Within rev-vdW-DF2, Nb3Si2 (P4/mbm) (remark: not checked against measurements) is found to have a formation free energy at 200 °C including harmonic vibrational contributions of -0.602 eV/atom, a formation free energy at 300 °C including harmonic vibrational contributions of -0.598 eV/atom and a formation free energy at 400 °C including harmonic vibrational contributions of -0.593 eV/atom.

an unsaturated Si bond (backing atoms Ge, Ge, O) in the vicinity of the boundary between HfO₂/SiO₂ and Si₀.₇₅Ge₀.₂₅(001) constrained to the Si in-plane lattice parameter (0.4 Å into the Si0.75Ge0.25 from interface 4, the lower (001) face of Si0.75Ge0.25 against SiO2, total charge 0, reaction: among the atoms of Si-Cl + H2O, a step that breaks Si-Cl and forms Si-O, Hf-Cl and Cl-H) was studied in r2SCAN (remark: one path at one site in one model; a more direct path may be much lower; the reactants have a lower arrangement; only H's modes are counted, with one too many at the saddle; not checked against measurements), where its change in forward barrier height due to zero-point energy, for hydrogen equals -0.015 eV, its ZPE correction to the forward barrier (D) equals -0.011 eV, its zero-point shift of the backward barrier, protium equals 0.062 eV, its ZPE correction to the reverse activation energy (D) equals 0.044 eV, its zero-point energy correction to the reaction energy, with hydrogen equals -0.077 eV and its ZPE correction to ΔE_rxn with D in place of H equals -0.054 eV.

Within ωB97M-V//ωB97X-D3(BJ), the gas-phase dissociative electron attachment e⁻ + SnH3(NHtBu) → SnH2(NHtBu)⁻ + H (remark: not checked against measurements) is found to have a thermochemical reaction threshold ΔE(0 K) of 1.19 eV.

gaseous GeH(NMe2)3 was studied in PBE0-D3(BJ), where its magnitude of the dipole moment equals 0.42 D, its energy of the highest-lying occupied molecular orbital equals -5.76 eV, its calculated HOMO-LUMO energy gap equals 5.52 eV, its E_ZPE equals 668.6 kJ/mol, its S° at T = 298 K equals 506 J/(mol K) and its ω of the strongest IR band (harmonic) equals 2962 cm⁻¹.

Within PBEsol on HSE06 geometries, C_O in rock-salt magnesium oxide (charge +1, spin 3/2, about Oh symmetry, nucleus: Mg with 5 O at 1.98 to 2.10 Å and 1 C at 2.25 Å, 2.25 Å from the atom with the most spin, mean of 6 alike) is found to have a CQ(²⁵Mg) of -0.41 MHz and an atomic spin population (Voronoi partitioning) of 0.045 electrons.

Within LDA, HfO₂ with the monoclinic P21/c structure and 25% cationic substitution by Sn (no applied stress, one SQS realization with cell contents Hf₂₄Sn₈O₆₄) is found to have an εr^S (static, mean) of 17.7, a lowest principal static dielectric constant at constant strain of 14.4, an intermediate principal low-frequency dielectric constant at constant strain, ionic plus electronic of 17.8 and a highest principal component of the static clamped-strain permittivity of 21.0.

the reaction SiHF* → SiF* + H* on Si-terminated NbSi2(10-12) was studied in harmonic transition-state theory on optB88-vdW//rev-vdW-DF2 (remark: the same calculation in rev-vdW-DF2 missed its lab check on barriers; the surface itself rearranges), where its decadic logarithm of the forward rate coefficient in s⁻¹ at 200 °C equals 11.3, its decadic logarithm of the forward rate coefficient in s⁻¹ at 300 °C equals 11.6 and its decadic logarithm of the forward rate coefficient in s⁻¹ at 400 °C equals 11.9.

Within r2SCAN ΔSCF on r2SCAN+rVV10 geometries, an N atom (in C2H6N; bonded to 2 C, and to 2 Mo of the surface; one of 2 alike) of reacted Sn(NMe2)4 (split into C4H12N2Sn (on Mo) and 2 × C2H6N (on Mo)) on bare (110)-oriented molybdenum surface (adsorbed at an areal density of 0.89/nm²) (remark: not checked against measurements; other products may be lower) is found to have a N 1s binding energy shift with respect to N bound to 2 C and one Sn in gas-phase TDMASn after adding the work function of the adsorbate-free surface of -0.35 eV, an initial-state component of the N 1s chemical shift with respect to nitrogen bonded to 2 C and one Sn in gaseous tetrakis(dimethylamino)tin, after adding the work function of the surface before adsorption of 1.99 eV and a final-state (screening) part of the N 1s shift (relative to N bonded to 2 C and Sn in gaseous Sn(NMe2)4, after adding the adsorbate-free surface's work function) of -2.34 eV.